V5Fe3CoSb4 in R3m / DFT (PBE) / theoretical E_CBM − E_VBM over the mesh k-points only (may exceed the true E_g, taken as 0 if below 0.1 eV): 0.00 eV